Calculated properties

compound  space group  system  method  remark  result  experiment
alpha-Sn(110) surface  No. 227  H-terminated 11.5 Å slab  DFT (PBE)  -  electron affinity 4.1 eV  -
ordered Sn0.5Ge0.5O2  No. 65  neutral V(Sn) defect, 24-atom cell, chemical potentials of the pure elements  PET-OMat-S (machine-learned potential)  -  defect formation energy 10.3 eV  -
ordered InTe0.25Se0.25S0.5  No. 8  sheet, 2-layer  DFT-LDA  doubtful  ionization energy 5.4 eV  -
TiO2-II(100) surface  No. 60  4.5 Å thick film  DFT (PBEsol)  -  surface energy 1.2 J/m2  TiO2 (rutile, P42/mnm): mean surface energy 2.2 J/m² (anhydrous surface)
Si2C3  I-4m2  neutral C vacancy (site 4 of 4), 50-atom cell  r2SCAN meta-GGA  -  mean outward shift of the defect site's first shell of neighbours -0.075 Å; largest shift of a host atom 0.223 Å  -
ordered In0.5GaAl0.5O3  No. 146  neutral In(Ga) defect (site 1 of 2), 40-atom supercell  HSE06@PBE  -  calculated widest gap near the Fermi level 4.252 eV; calculated gap between filled and empty levels 4.252 eV  -
C14 Laves phase NbFe2  P63/mmc  (10-10) surface, 8.1 Å film  DFT (PBEsol)  -  density of states within about 0.2 eV of the Fermi level 1.517 states/eV per atom; spin polarisation near the Fermi level -8.65 %; largest spin moment on one atom 2.073 μB  -
rhombohedral Sb  R-3m  (11-20) surface, 8.8 Å film  DFT (PBE)  -  mean distance to the nearest neighbour 2.892 Å; distance between the film's outermost nuclei 6.346 Å; shortest distance between two atoms 2.874 Å  -
WGeSi(110) surface  No. 107  7.0 Å thick film  PET-MAD-S 1.6 (machine-learned potential)  -  surface energy 1.8 J/m2  -
AlSe  No. 12  sheet, layer count 1  r²SCAN+D3(BJ)  -  mean electron mass 0.35 m_e  -
ordered ZnS0.75Se0.25  No. 6  -  DFT (PBEsol)  -  calculated widest gap near the Fermi level 1.757 eV; calculated gap between filled and empty levels 1.757 eV  -
NbSnS4  No. 10  sheet, 2-layer  r²SCAN+D3(BJ)  -  calculated band gap 0.0 eV  -
ordered Sn0.5Si0.5O2  No. 20  neutral V(Sn) defect, 24-atom cell, chemical potentials of the pure elements  DFT (PBE)  doubtful: the cell isn't fully relaxed  defect formation energy 10.9 eV  -
PtSTe  P3m1  neutral Pt vacancy, 27-atom cell  PBE+D3(BJ)  -  density of states within about 0.4 eV of the Fermi level 0.359 states/eV per atom  -
ordered CdTe0.75Se0.25  No. 215  -  DFT (PBEsol)  -  bulk modulus 44 GPa  -
ordered Sn0.2Si0.8C  No. 156  N(C) defect (site 4 of 5), 20% N-doped  DFT (PBE)  -  calculated widest gap near the Fermi level 0.393 eV; calculated gap between filled and empty levels 0.000 eV  -
ordered Sb2Se0.5S2.5  No. 8  sheet, 3-layer  PBE+D3(BJ)  doubtful  ionization energy 5.1 eV  -
Li2CdGeO4  No. 20  -  DFT (PBE)  doubtful  hole mass (harmonic mean over directions) 2.886 m_e  -
ordered Ba0.5Sr0.5ZnOS(010) surface  No. 38  3.9 Å thick film  DFT (PBE)  -  calculated band gap 3.2 eV  -
SnSi2Ge3  No. 1  neutral Sn(i) defect, 24-atom supercell  DFT (PBEsol)  -  calculated gap between filled and empty levels 0.000 eV  -
CaMgSi(001) surface  No. 62  16.5 Å thick film  HSE06 hybrid DFT  doubtful: the step to a band edge, which was taken from another method's bands, may not hold here  electron affinity 2.3 eV  -
CoAl2  No. 139  -  DFT (PBEsol)  -  volume 13 Å³/atom  -
Zr5Bi3As  P63/mcm  neutral As vacancy, 36-atom cell  DFT (PBE)  -  density of states within about 0.4 eV of the Fermi level 0.621 states/eV per atom  -
KRb2AgCr2O8  No. 164  -  vdW-DF-cx  -  energy of formation -2.0 eV/atom  -